compound & space group & system & method & remark & result \\
\hline
hexagonal gallium nitride & - & complex of Ga-site Be and Ga-site In, charge 0, spin 1/2, about C1 symmetry, nucleus: Be with 3 N at 1.68 to 1.72 Å, part of the defect, 2.67 Å from the atom with the most spin & PBEsol on HSE06 geometries & - & isotropic hyperfine coupling constant for ⁹Be -0.23 MHz; axial hyperfine constant (A∥ − a_iso)/2 of the ⁹Be nucleus -0.31 MHz; quadrupole interaction constant eQV_zz/h for ⁹Be 1.98 MHz; Voronoi spin population of the atom 0.003 electrons \\
h-BN & P63/mmc & Be on B's site next to N on B's site, at the measured lattice, charge 0, spin 1/2, about Cs symmetry, nucleus: Be with 3 N at 1.53 to 1.59 Å, part of the defect, 2.55 Å from the atom with the most spin & DFT-HSE06 & - & isotropic hyperfine coupling constant for ⁹Be 1.09 MHz; axial hyperfine constant (A∥ − a_iso)/2 of the ⁹Be nucleus -0.50 MHz; quadrupole interaction constant eQV_zz/h for ⁹Be 2.32 MHz; electric field gradient asymmetry parameter 0.42; Voronoi spin population of the atom 0.010 electrons; site-projected net spin of s character (PAW sphere) -0.001 electrons \\
4H-silicon carbide & - & complex of Si-site Al and Si-site Be, 4H polytype, charge 0, spin 1/2, on the hexagonal site of Si and the quasi-cubic site of Si, about Cs symmetry, nucleus: Be with 2 C at 1.74 to 1.80 Å, part of the defect, 2.08 Å from the atom with the most spin & PBEsol on HSE06 geometries & the ground state is unsure; a mean over unlike nuclei or directions; may be spin-contaminated & isotropic hyperfine coupling constant for ⁹Be 2.17 MHz; axial hyperfine constant (A∥ − a_iso)/2 of the ⁹Be nucleus 0.68 MHz; quadrupole interaction constant eQV_zz/h for ⁹Be -1.32 MHz; Voronoi spin population of the atom 0.049 electrons \\
wurtzite aluminum nitride & #186 & complex of Al-site Be and Al-site Be, charge -1, spin 1/2, about Cs symmetry, nucleus: Be with 4 N at 1.77 to 1.84 Å, part of the defect, 1.77 Å from the atom with the most spin & PBEsol on HSE06 geometries & - & isotropic hyperfine coupling constant for ⁹Be 3.33 MHz; axial hyperfine constant (A∥ − a_iso)/2 of the ⁹Be nucleus -0.81 MHz; quadrupole interaction constant eQV_zz/h for ⁹Be 0.28 MHz; Voronoi spin population of the atom -0.003 electrons \\
C & Fd-3m & Be on C's site next to O on C's site, charge +1, spin 1/2, about Cs symmetry, nucleus: Be with 3 C at 1.63 to 1.75 Å and 1 O at 1.64 Å, part of the defect, 1.75 Å from the atom with the most spin & r2SCAN on HSE06 geometries & - & isotropic hyperfine coupling constant for ⁹Be 3.49 MHz; axial hyperfine constant (A∥ − a_iso)/2 of the ⁹Be nucleus -3.14 MHz; quadrupole interaction constant eQV_zz/h for ⁹Be -1.84 MHz; Voronoi spin population of the atom 0.093 electrons \\
monoclinic gallium(III) oxide & - & complex of Ga-site Be and Ga-site Hf, charge +1, spin 1/2, on the Ga site with 4 O at a mean 1.84 Å and the Ga site with 6 O at a mean 2.00 Å, about C1 symmetry, nucleus: Be with 4 O at 1.60 to 1.87 Å, part of the defect, 1.87 Å from the atom with the most spin & DD-PBE0 on HSE06 geometries & - & isotropic hyperfine coupling constant for ⁹Be 2.71 MHz; axial hyperfine constant (A∥ − a_iso)/2 of the ⁹Be nucleus -1.21 MHz; quadrupole interaction constant eQV_zz/h for ⁹Be 1.00 MHz; Voronoi spin population of the atom -0.006 electrons \\